Calculated properties

Q: What does rev-vdW-DF2 give for the splitting of surface-bound SiBr₂Cl into surface-bound SiBr₂ and one chlorine adatom on the molybdenum/silicon-terminated (110) face of tetragonal MoSi₂ (remark: this method missed its lab check; the saddle has no imaginary mode on a rigid slab)?
A: The forward barrier Ea,fwd, referenced to the adsorbed reactant is 0.30 eV.

Task: estimate the r²SCAN+rVV10//rev-vdW-DF2 result for Al(N(CH₃)₂)2F(ad) → Al(N(CH₃)₂)2(ad) + F(ad) on Ni₂Al₃(101̄1) (Al-terminated) (remark: the same calculation in rev-vdW-DF2 missed its lab check).
Answer: forward barrier Ea,fwd, referenced to the adsorbed reactant 1.26 eV and transition-state energy relative to the gas-phase reactant -2.31 eV